At the dielectric-dependent range-separated hybrid r2SCAN level, Pt-for-Mo substitution in a freestanding 2H-phase MoS2 monolayer shows a stable charge state at midgap Fermi level of 0.00 e, a maximum stable defect charge q_max of 1 e and a q_min (stable charge states) of -1 e. At the r2SCAN+rVV10 level, the W vacancy in free-standing monolayer 2H-WSe2 under 4% biaxial tensile strain shows a stable charge state at midgap Fermi level of 0.00 e. At the r2SCAN+rVV10 level, an adatom of Mo on free-standing monolayer 2H-WS2 shows a stable charge state at midgap Fermi level of 1 e.